Calculated properties

HSE06 run on elpasolite AlKCs2F6 finished: calculated bandgap = 9.2 eV
r2SCAN+U run on tetragonal ScCu3Ba2O6 (P4/mmm, #123) finished: magnetic moment per atom = 0.0 Bohr magnetons per atom
r²SCAN run on hexagonal InNb4B2As (P-6m2, #187) finished: density of states at the Fermi energy = 0.28 per eV per atom
r2SCAN+rVV10 run on monoclinic InBeLiBr4 (P2_1/m, #11) finished: effective mass of holes at 7° to the ab-plane normal = 0.63 m_e, m_h* along b = 1.5 m_e, m_h at 7° to [100] = 1.6 m_e